* HfZr3S4Se4 (space group P3), Sb substituting for S (Sb_S) (next to 1 Hf and 2 Zr), site fraction 1/12: rVV10 (remark: doubtful) ΔE_sub 3.18 eV
* Cs5Nb2S4Cl9 (space group Immm), Ti substituting for Nb, 1 in 4: DFT-r2SCAN ΔE_sub -0.38 eV
* Hg3Zn4Te7 (mercury zinc telluride) (space group P1), Cd substituting for Hg (Cd_Hg) (site 1 of 3), site fraction 1/6: SevenNet-0 (machine-learned potential) ΔE_sub -0.59 eV
* Nb-Rh compound NbRh (space group P4/mmm), Ta substituting for Rh (Ta_Rh), site fraction 1/16: optB86b-vdW (remark: doubtful: it includes the strain energy of another functional's geometry) ΔE_sub 1.34 eV
* Y-Pt-Ga-Al compound YPt4Ga2Al (space group R-3m), In substituting for Al (In_Al), site fraction 1/4: LAK (remark: doubtful: it includes the strain energy of another functional's geometry) ΔE_sub 1.89 eV
* gamma-molybdenum monocarbide (space group P-6m2), P substituting for C (P_C), site fraction 1/18: GAM (remark: doubtful: it includes the strain energy of another functional's geometry) ΔE_sub -0.41 eV
* Sr-Mg-In compound SrMg5In2 (space group Immm), Al substituting for In (Al_In), site fraction 1/6: DFT-HSE06 (remark: doubtful: it includes the strain energy of another functional's geometry) ΔE_sub 0.45 eV
* CdHg2S3 (cadmium mercury sulfide) (space group C2), Zn substituting for Hg (Zn_Hg), site fraction 1/8: r2SCAN+D4 (remark: doubtful: it includes the strain energy of another functional's geometry) ΔE_sub -0.85 eV